DFT results

We ran PET-MAD-S 1.6+D3(BJ) (machine-learned potential) on a (11-20) slab of KClF2 [#166] (10.8 Å thick) and found that its E_surf is 0.2 J/m².
We ran BLYP on a (100) slab of Pt2Rh5 [#139] (5.4 Å thick) (remark: doubtful: it includes the strain energy of another functional's geometry) and found that its E_surf is 1.5 J/m².